First-principles data

Task: estimate the r²SCAN+rVV10 result for a surface Al atom (bonded to 5 O, and to N of the adsorbate; 1.8 Å below the adsorbate-free surface's top heavy atom) beside intact adsorbed SiH3(NEt2) on a-Al₂O₃ (7.2 OH/nm²) (surface concentration Γ = 0.90 nm⁻²) (remark: one small patch, and a learned potential made the glass; the surface is metastable, as it has a lower form).
Answer: shortest Al–O bond 1.83 angstrom, maximum bond distance r_max(Al–O) 2.26 angstrom and substrate–adsorbate bond distance d(Al–N) 2.12 angstrom